Computed values

r2SCAN run on amorphous form of InGaZnO4, Zn atom (bonded to 4 O; 3.99 Å from the defect) at an O vacancy holding one H (charge +1; as H on metal; the missing O was bonded to 3 In and 1 Zn; nearest metals Zn at 2.1 Å, In at 2.1 Å, In at 2.6 Å, In at 2.8 Å and Ga at 3.0 Å) (remark: not checked against measurements; a learned potential made the glass; the structure isn't a minimum in HSE06; without the cell's charged background, about 0.2 eV higher per unit of positive charge; with the core hole its sign may differ) finished: initial-state zinc 1s core-electron binding energy minus its mean value in the film without defects = -0.02 eV, change in the atom's initial-state Zn 1s binding energy on introducing the defect = 0.02 eV